Q: What does DFT-PBEsol give for a neutral Cd_In center in spinel cadmium indate (28-atom cell)?
A: The net spin magnetisation per cell is 0.998 Bohr magnetons and the max. atomic spin moment m_s is 0.115 Bohr magnetons.